Ru(0001) (clean) vs. a-InGaZnO$_{4}$ (6.9 OH nm⁻²), initial uptake of RuO4 with no inhibitor, 10 Pa precursor partial pressure by transition-state theory on rev-vdW-DF2//r²SCAN+rVV10 (no better than guessing on published processes) (remark: this method missed its lab check on sticking probabilities; first steps on ideal surfaces, not a film's selectivity; one patch of a glass that a learned potential made; the limits are for a further step that takes 1 s or no time; the slab has a lower form; this approach missed its lab check on selectivity; uptake on Ru(0001) may be too high) -> lower limit of log10 of the uptake rate on Ru(0001) over that on InGaZnO4 (150 °C) 10.2, lower limit of log10 of the uptake rate on Ru(0001) over that on InGaZnO4 (250 °C) 9.1, lower limit of log10 of the uptake rate on Ru(0001) over that on InGaZnO4 (350 °C) 8.2, upper limit of log10 of the uptake rate on Ru(0001) over that on InGaZnO4 (150 °C) 16.9, upper limit of log10 of the uptake rate on Ru(0001) over that on InGaZnO4 (250 °C) 14.6, upper limit of log10 of the uptake rate on Ru(0001) over that on InGaZnO4 (350 °C) 14.5